Computed values

compound, symmetry, system, functional, remark, result
tetragonal HfSiO₄, #141, "hydrogen interstitial (Hᵢ), charge +1, C1 symmetry, local vibrational mode: the 2nd highest of 4, a bend or wag of H across its bond to O", RPBE at r2SCAN's lattice, -, ν_harm 1236 cm-1
baddeleyite-type HfO₂, -, "substitutional scandium on the hafnium site paired with a hydrogen interstitial (Sc_Hf–Hᵢ), charge 0, C1 symmetry, local vibrational mode: the 3rd highest of 3, a bend or wag of H across its bond to O", RPBE at r2SCAN's lattice, may lie within the host's longitudinal optical band, ν_harm 846 cm-1
"Si(111), with one H on each top Si atom", -, "band of the wag of CH2 bonded to C and N (3 modes per cell) at the reacting site after the step Si-H* + Hf(NEtMe)4 → Si-Hf(NEtMe)3* + HNEtMe, 1.2 nm² cell", r2SCAN+rVV10, the product may have lower forms, ω_harm (intensity-weighted mean) 1363 cm-1
"hydroxylated α-Al2O3(0001), with 15.3 bridging OH per nm²", -, "band of the Al-O stretch of OH bonded to two Al (mixed with the motion of the slab's own bonds; 3 modes per cell) at the reacting site after the step O-H* + HfCl4 → O-HfCl3* + HCl, 1.4 nm² cell", rev-vdW-DF2, "such values missed their lab check in r2SCAN+rVV10; the product may have lower forms; less sure, as it couples to atoms that were held", ω_harm (intensity-weighted mean) 683 cm-1
a-SiO₂ (4.1 OH/nm²), -, "band of the rock of CH3 bonded to N (mixed with the antisymmetric deformation of CH3 bonded to N; the highest in wavenumber of 4 such; one mode per cell) at the reacting site after the step O-H* + O-Hf(C5H5)(NMe2)2* → (O)2Hf(C5H5)(NMe2)* + HNMe2 (earlier: HfCp(NMe2)3 binds at O-H and loses NMe2 as HNMe2), simulation cell of 1.5 nm²", r2SCAN+rVV10, "such values missed their lab check in r2SCAN+rVV10; one small patch, and a learned potential made the glass; the product may have lower forms", ν̃_harm 1261 cm-1
bixbyite In2O3, Ia-3, "interstitial N, charge +2, C1 symmetry, local vibrational mode: the 3rd highest of 3, mostly of atoms other than the defect's N", PBEsol at r2SCAN's lattice, "its lab check passed, but had no case like this", ν_harm 740 cm-1
4H-SiC, #186, "substitutional chlorine on the carbon site paired with a hydrogen interstitial (Cl_C–Hᵢ), 4H polytype, charge +2, Cs symmetry, local vibrational mode: the 2nd highest of 3, a bend or wag of H across its bond to Si", DFT (r2SCAN), the structure may be metastable in r2SCAN, ν_harm 1401 cm-1; harmonic frequency with the defect's H replaced by D 1038 cm-1
β-Si3N4(0001) with 6.0 NH2 and 6.0 NH per nm², -, "band of the antisymmetric deformation of CH3 bonded to Si (6 modes per cell) at the reacting site after the step N-H* + SiMe3Cl → N-SiMe3* + HCl, 1.5 nm² cell", DFT-PBEsol, such values missed their lab check in r2SCAN+rVV10; the product may have lower forms, ω_harm (intensity-weighted mean) 1385 cm-1
"GaN(0001), with three F for every four top Ga atoms", -, "band of the Ga-F stretch of F bonded to Ga (3 modes per cell), simulation cell of 1.0 nm²", rev-vdW-DF2, the slab has an unscreened polarization field, ω_harm (intensity-weighted mean) 627 cm-1